DD-RSH-CAM predicts that Cr at the Ge position ($\mathrm{Cr_{Ge}}$) in GeSi$_{3}$ in P$\bar{4}$m2 (ordered phase of the alloy) (remark: this charge state isn't settled) has a shortest Cr–Si bond length, q = +1 of 2.48 Å, a displacement of Cr from the lattice site in charge state +1 of 0.10 Å, a shortest Cr–Si bond length, q = 0 of 2.46 Å, a displacement of Cr from the lattice site in charge state 0 of 0.07 Å, a shortest Cr–Si bond length, q = -1 of 2.44 Å and a displacement of Cr from the lattice site in charge state -1 of 0.08 Å.